Calculated properties

ScHgKSe3 (Cmcm, no. 63)
functional: r2SCAN+rVV10
net magnetization: 0.00 Bohr magnetons per atom

Ti3O4F2 (P4/mmm, no. 123), wavelength: 633, thickness: 10
functional: DFT (PBEsol)
CIE b*: 32
CIELAB chroma: 47
fraction of incident solar radiation absorbed by a flat surface: 50 %
T_vis (daylight, 10 nm thick film): 89 %
spectral bandwidth of optical hyperbolicity: 0.68 eV
polarization-dependent reflectance difference (633 nm): 47 points